Simulation summary

* MnMoIr6 in #187, 1 + 1 superlattice: PET-OMat-S (machine-learned potential) energy of formation -0.3 eV per atom
* YSiGe in #191, 4 + 4 superlattice: PBEsol energy of formation -0.6 eV per atom
* Y2CuAgO4 in #187, 1 + 1 superlattice: PBEsol energy of formation -2.4 eV per atom
* Ba2GaNbO6 in #225: N12 energy of formation -2.7 eV per atom
* KHSO3 in #2: HSE06 energy of formation -1.5 eV per atom
* HfTiNb4 in Amm2, 1 + 1 superlattice: HSE06 energy of formation 0.1 eV per atom
* TaPdPtNi in #129, 1 + 1 superlattice: BEEF-vdW energy of formation -0.5 eV per atom
* Sc4Au2TlCd in #123, 1 + 1 superlattice: r2SCAN+SOC energy of formation -0.6 eV per atom